## NaCl-type indium arsenide, cell parameters taken from InP
DFT-PBEsol results
near-Fermi-level density of states (DOS, window half-width ≈ 0.2 eV): 0.487 states/eV per atom
average band velocity magnitude at EF: 9.091 10⁵ m/s
orientationally averaged unscreened plasma frequency: 7.641 eV
direction-averaged ρλ: 8.727 10⁻¹⁶ Ω m²

## rock-salt zirconium nitride (space group Fm-3m, #225), applied [001]–[110] shear of +4.5%
DFT-PBEsol results
near-Fermi-level density of states (DOS, window half-width ≈ 0.2 eV): 0.319 states/eV per atom
average band velocity magnitude at EF: 10.19 10⁵ m/s
τ_shear: 5.133 GPa

## CoPdNi4 (space group Cmmm), +0.75% biaxial strain in the (001) plane
r2SCAN+rVV10 results
near-Fermi-level density of states (DOS, window half-width ≈ 0.2 eV): 1.052 states/eV per atom
DOS spin polarization near EF: -71.37 %
largest on-site spin moment: 2.107 μ_B

## PtAg3 (space group P63/mmc)
DFT (LDA) results
near-Fermi-level density of states (DOS, window half-width ≈ 0.2 eV): 0.292 states/eV per atom